Simulation summary

ordered Ga<sub>0.8</sub>Al<sub>0.2</sub>As<sub>0.2</sub>P<sub>0.8</sub> (R3m) by r²SCAN -> direction-averaged hole mass m<sub>h</sub> (harmonic mean) 0.246 m_e